DFT results

HSE06 hybrid DFT run on SrIF (R-3m) finished: calculated Eg^dir = 4.14 eV
r2SCAN+rVV10 run on Li3BF2 (P-6m2) finished: average volume per atom = 9.3 A^3/atom
r2SCAN+U run on MgNiF5 (P-1) finished: calculated band-gap energy = 1.64 eV
optB86b-vdW run on TlOCl (R-3m) finished: area-normalized exfoliation energy = 17.4 meV Å⁻², electron affinity χ of an isolated single layer = 6.96 eV
rev-vdW-DF2 run on C3H2S3 (P1) finished: net spin moment = 0.00 μ_B/atom
the learned potential PET-OMATPES, at its own relaxed structure and not DFT's run on FeMo4N7 (P-3) finished: equilibrium volume predicted by a machine-learned interatomic potential = 11.93 A^3/atom, MLIP formation energy (MLIP-relaxed structures) = -0.227 eV per atom, energy relative to competing phases from a machine-learning potential at its own optimized geometries = 219 meV atom⁻¹
r2SCAN+rVV10 run on ZnSi(OH)6 (R3) finished: net spin moment = 0.00 μ_B/atom
HSE06 hybrid DFT run on Be3Ga2B2S9 (P1) finished: calculated band-gap energy = 3.55 eV
r2SCAN meta-GGA run on Li2MnOsO6 (R3) finished: average volume per atom = 9.2 A^3/atom
DFT (PBE) run on Y2CoAlO6 (P2_1/m) finished: average volume per atom = 10.5 A^3/atom
HSE06 hybrid DFT run on Lu2BeZrO6 (Cmc2_1) finished: net spin moment = 0.00 μ_B/atom
r2SCAN meta-GGA run on CaScAs2 (R-3m), spin-unpolarized finished: average volume per atom = 23.4 A^3/atom
r2SCAN+D4 run on H2SeO3 (P-1) finished: ρ = 3.18 g/cm3, decomposition energy (negative if stable) = 11 meV atom⁻¹ [observed: H2SeO3 (P212121): density = 3 g/cm³ (288 K)]
HSE06 hybrid DFT run on NaAuO2 (C2/m) finished: calculated Eg^dir = 3.42 eV
r2SCAN with independent particles and HSE06's gap, at long wavelengths run on KLiSi2O5 (P2_1), gap: HSE06, wavelength: 589, thickness: 500 finished: independent-particle refractive index in the long-wavelength limit = 1.53, IPA birefringence Δn(0) in the static limit = 0.015 [observed: KLiSi2O5 (phase not stated): refractive index = 1.54 (at 589 nm, greatest principal value)]
r2SCAN+U run on SrMnGeO5 (C2/c) finished: heat of formation = -2.31 eV per atom
DFT (PBE) run on LiMnSnO4 (Imma) finished: heat of formation = -1.73 eV per atom
r2SCAN meta-GGA run on BaMnAsF (P4/nmm) finished: modulus of rigidity (G) = 32 GPa, tensile modulus = 80 GPa
r2SCAN+rVV10 run on AuGaTe2 (I-42m) finished: average volume per atom = 31.2 A^3/atom
DFT (PBE) run on RuP3 (Im-3) finished: net spin moment = 0.00 μ_B/atom
HSE06 hybrid DFT run on NiH2F4 (Fdd2) finished: calculated Eg^dir = 6.46 eV, ρ = 3.17 g/cm3
r2SCAN meta-GGA run on EuIr2B2 (Fddd) finished: bulk elastic modulus = 187 GPa
r2SCAN meta-GGA run on MgWSi2 (P4/mmm) finished: average volume per atom = 15.5 A^3/atom
DFT (PBE) run on CsCrCl3 (Pm-3m) finished: maximum local magnetic moment = 3.53 μ_B, magnetization = 0.36 T, modulus of the electron spin polarization P(EF) = 100 %, energy of the lowest non-ferromagnetic order relative to the ferromagnetic state = 82 meV per magnetic atom [observed: CsCrCl3 (phase not stated): ordered moment = 3.2 μB (for Cr, neutron diffraction)]